Simulation summary

Ta(110) with a terrace F coverage of 7.3 nm⁻², etch step *TaO + *F → TaOF(g) (the Ta is an adatom, and takes F from the terrace), 1.23 nm² supercell | rev-vdW-DF2//r²SCAN+rVV10 (remark: not checked against measurements) | reaction energy (to the separated products): 4.95 eV | reaction energy (to the adsorbed products, before desorption): 0.03 eV | desorption energy of the gaseous product: 4.92 eV | reaction energy (to the adsorbed product in its lowest form found): -0.25 eV | desorption energy of the gaseous product (from its lowest adsorbed form found): 5.20 eV
amorphous 3:1:1 indium-gallium-zinc oxide, 42 In atoms, pristine, quenched model 7 | LAK on r²SCAN geometries (remark: such values missed their lab check, which had only other elements; a learned potential made the glass) | mean size of the quadrupole coupling C_Q of ¹¹⁵In (over all): 212 MHz | mean size of the quadrupole coupling C_Q of ¹¹⁵In (over the 16 bonded to 5 O): 250 MHz | mean size of the quadrupole coupling C_Q of ¹¹⁵In (over the 24 bonded to 6 O): 186 MHz
amorphous Si2N2O, reaction Si-O + H2S → Si-SH + H-O of one molecule with one Si-O bond, at one 1.64 Å bond picked as typical, with the attacked Si bonded to 1 O and 3 N, and the leaving O to 2 Si at an angle of 133° to the bond, before the molecule comes | r²SCAN+rVV10 (remark: a learned potential made the glass) | Bader charge of the attacked Si: 3.12 e | Bader charge of the leaving O: -1.64 e
wurtzite ZnO, copper dopant on a zinc site paired with a sodium dopant on a zinc site, charge-state-specific ground-state geometry | DD-r²SCAN (remark: not checked against measurements) | relaxation volume (charge -1, Fermi level at the valence band top): 4.2 Å³ | relaxation volume (charge -1, Fermi level at the conduction band bottom): 1.7 Å³ | slope of the formation energy with tensile biaxial strain in the (001) plane (charge -1, Fermi level at the valence band top): -49 meV/% | slope of the formation energy with tensile strain under uniaxial stress along [100] (charge -1, Fermi level at the valence band top, minimum over orientations): -20 meV/% | slope of the formation energy with tensile strain under uniaxial stress along [100] (charge -1, Fermi level at the valence band top, maximum over orientations): -10 meV/%
N-on-O substitutional defect near the amorphous HfO<sub>2</sub>/amorphous InGa<sub>3</sub>Zn<sub>2</sub>O<sub>8</sub> heterointerface, distance to interface 1 = 0.1 Å, in a-InGa<sub>3</sub>Zn<sub>2</sub>O<sub>8</sub>, nearest neighbors 2 × Hf, 1 × In | HISS (remark: one site in one model; includes a wider rearrangement of the stack; not converged with the cell's size; the same calculation in HSE06 missed its lab check) | effective correlation energy U (charge +4): 0.74 eV | effective correlation energy U (charge +3): 0.42 eV
rhombohedral LaAlO3 (R-3c), Sn on Al's site, in its lowest form at each charge | hybrid DFT (HSE06) (remark: rough, as the host's stress is far from linear; not checked against measurements) | relaxation volume (charge +1, Fermi level at the valence band top): 13.5 Å³ | relaxation volume (charge +1, Fermi level at the conduction band bottom): 12.0 Å³ | slope of the formation energy with tensile biaxial strain in the (001) plane (charge +1, Fermi level at the valence band top): -283 meV/% | slope of the formation energy with tensile strain under uniaxial stress along [100] (charge +1, Fermi level at the valence band top): -62 meV/%
amorphous indium-gallium oxide (1:1 In:Ga), In atom (neighbours O at 2.07, 2.10, 2.14, 2.25 and 2.31 Å; nearest metal Ga at 3.28 Å; 3.21 Å from the defect) at an O vacancy (charge +2; the missing O was bonded to 3 In; nearest metals In at 2.7 Å, In at 2.7 Å, Ga at 2.8 Å, In at 2.9 Å and In at 3.2 Å) | LAK ΔSCF on r²SCAN geometries (remark: not checked against measurements; a learned potential made the glass; without the cell's charged background, about 0.2 eV higher per unit of positive charge) | core-level In 3d binding-energy shift (relative to its element's mean in the defect-free film): 0.66 eV
NO/m-HfO<sub>2</sub>(001) (clean surface), associative (non-dissociative) adsorption at 0.95 nm⁻² | rev-vdW-DF2//r²SCAN+rVV10 (remark: not checked against measurements; the surface is metastable, as it has a lower form; a bond of the surface opens) | adsorption energy (negative if bound): -0.95 eV
the gas-phase reaction Hf(CH3)2Cp2 + Si(NH2)4 → Hf(CH3)2(NH2)Cp + Si(NH2)3(cyclo[CHCHCHCHCH]), second reactant: a molecular model of an amino group; surface modeled: silicon nitride | PW6B95-D3(BJ)//ωB97X-D3(BJ) (remark: not checked against measurements) | reaction enthalpy at 298 K: 150.7 kJ/mol
third intermediate in the aqueous cleavage of the Si-N bond of Si(NHSiH3)F2-NHSiH3 (a cluster model of silicon nitride) by two HF, 3 further explicit waters, etchant at 1 mol/L, its parts already together, associative path; at this point: adduct | B3LYP-D4/C-PCM | Si-N distance (bond to the leaving group): 1.821 Å
amorphous In<sub>2</sub>O<sub>3</sub>, In atom (neighbours O at 2.14, 2.14, 2.16, 2.18 and 2.34 Å; H at 2.04 Å; nearest metal In at 3.14 Å; 2.04 Å from the defect) at an O vacancy holding one H (charge +1; as H on metal; the missing O was bonded to 4 In; nearest metals In at 2.2 Å, In at 2.3 Å, In at 2.3 Å, In at 2.6 Å and In at 3.9 Å) | LAK on r²SCAN geometries (remark: such values missed their lab check, which had only other elements; a learned potential made the glass) | quadrupole coupling C_Q of ¹¹⁵In: 109 MHz | field-gradient asymmetry η: 0.72
(100) silicon with a 2×1 dimer reconstruction and every dimer atom singly I-terminated, etch step (*Si)2(*SiI)SiI + H2O(g) → (*Si)2(*SiI)Si(OH) + HI(g) (H2O replacing I), cell area 1.18 nm² | r²SCAN+rVV10 (remark: includes the strain of a crowded layer) | change in the cell's outward dipole (at the transition state, from the surface before the step): -0.18 e Å | Hirshfeld charge of the reacting Si atom (at the transition state): 0.14 e | Hirshfeld charge of the reacting I atom (at the transition state): -0.25 e | Hirshfeld charge of the reacting O atom (at the transition state): -0.16 e | Hirshfeld charge of the reacting H atom (at the transition state): 0.08 e | change in the cell's outward dipole (after the step, with any gaseous product gone, from the surface before the step): 0.00 e Å